First-principles data

formula & space group & case & functional & remark & result \\
\hline
zircon-type HfSiO$_{4}$ & - & O-site C, 1 out of 24 & r2SCAN meta-GGA & - & lattice constant a 6.576 Å; lattice constant c 6.007 Å; mean distance from the doped site to its nearest neighbour 1.770 Å; change in volume per atom 1.317 % \\
CrRh3 & Pm-3m & Cu substituting for Cr, 1 in 8 & GGA-PBEsol & - & lattice constant a 3.737 Å; mean distance from the doped site to its 12 nearest neighbours 2.668 Å; change in volume per atom -0.192 % \\
Au$_{2}$CuAlTe$_{4}$ & I$\bar{4}$2m & Cu-site Sn, 1 out of 4 & r2SCAN meta-GGA & - & lattice constant a 6.098 Å; lattice constant c 12.66 Å; mean distance from the doped site to its 4 nearest neighbours 2.833 Å; change in volume per atom 2.957 % \\
La$_{2}$PtPdP$_{2}$ & P$\bar{6}$m2 & P-site S (next to 3 Pd), 1 out of 8 & r2SCAN meta-GGA & - & lattice constant a 4.242 Å; lattice constant c 8.153 Å; mean distance from the doped site to its 3 nearest neighbours 2.511 Å; change in volume per atom -0.021 % \\
BaSrS$_{2}$O$_{8}$ & P$\bar{3}$m1 & O-site N (1-fold site), 1 out of 24 & r2SCAN meta-GGA & - & lattice constant a 5.415 Å; lattice constant c 8.049 Å; mean distance from the doped site to its nearest neighbour 1.554 Å; change in volume per atom 0.369 % \\
Cs2TeI6 & Fm-3m & Br substituting for I, 1 in 24 & r2SCAN meta-GGA & - & lattice constant a 11.87 Å; mean distance from the doped site to its nearest neighbour 2.751 Å; change in volume per atom -0.630 % \\
Ir$_{4}$CuAl$_{5}$ & P4/mmm & Cu-site Fe, 1 out of 4 & r2SCAN meta-GGA & - & lattice constant a 2.964 Å; lattice constant c 15.11 Å; mean distance from the doped site to its 8 nearest neighbours 2.521 Å; change in volume per atom -0.317 % \\
PtNi$_{2}$ & Cmcm & - & r2SCAN meta-GGA & - & lattice constant a 3.614 Å; lattice constant b 11.03 Å; lattice constant c 3.702 Å; density 14.07 g/cm³; mean distance to the nearest neighbour 2.536 Å; shortest distance between two atoms 2.532 Å \\
PbCd$_{3}$Se$_{3}$Te & Pmm2 & Te-site As, 1 out of 4 & r2SCAN meta-GGA & - & lattice constant a 4.451 Å; lattice constant b 9.080 Å; lattice constant c 6.415 Å; mean distance from the doped site to its 4 nearest neighbours 2.581 Å; change in volume per atom -1.796 % \\
LaFe$_{4}$Al$_{8}$ & C2/m & Al-site Ga (10-fold site), 1 out of 16 & GGA-PBEsol & - & lattice constant a 10.07 Å; lattice constant b 8.752 Å; lattice constant c 4.986 Å; mean distance from the doped site to its 10 nearest neighbours 2.668 Å; change in volume per atom -0.126 % \\
PtRh$_{2}$S$_{4}$ & I4$_{1}$/amd & - & r2SCAN meta-GGA & - & lattice constant a 6.977 Å; lattice constant c 9.865 Å \\
VPd$_{4}$Cu$_{3}$ & Pmma & vanadium-site Nb, 1 out of 4 & GGA-PBEsol & doubtful & lattice constant a 8.668 Å; lattice constant b 5.482 Å; lattice constant c 4.483 Å; mean distance from the doped site to its 12 nearest neighbours 2.687 Å; change in volume per atom 1.210 % \\